PBEsol predicts that TaNbWSi6 [P2] has an electronic density of states near the Fermi level (within about 0.2 eV) of 0.306 states/eV per atom, a GH of 156.1 GPa, an isotropic Young's modulus in the Voigt–Reuss–Hill (VRH) scheme of 373.4 GPa, a VRH Poisson's ratio of 0.196, a longitudinal sound speed in the polycrystalline material of 7.069 km s⁻¹ and a transverse wave speed cT in a polycrystalline solid of 4.346 km s⁻¹.
LAK gives Cu2HfP2 [P-3m1] an electronic density of states near the Fermi level (within about 0.2 eV) of 0.093 states/eV per atom.